Compound, System, Functional, Remark, E_f (q = -1) [eV]
F on O's site in amorphous In-Ga-Zn oxide (In:Ga:Zn = 2:1:1), "at an O site originally bonded to In at 2.10 Å, In at 2.17 Å, In at 2.19 Å, In at 2.38 Å, Fermi level at the conduction band minimum, against ½F2 and ½O2", HSE06 (relaxed in HSE06), "a learned potential made the glass; not checked against measurements; one site in one model; the ion has left its site, so it's more like an interstitial near a neutral vacancy", 0.64